{"compound": "La2 Se5 Sn1", "space_group": "Pbam", "method": "r2SCAN+rVV10", "electrons per atom (filled shells, Se 4p)": 4.5, "band centre from the Fermi level (filled shells, Se 4p) [eV]": -2.75}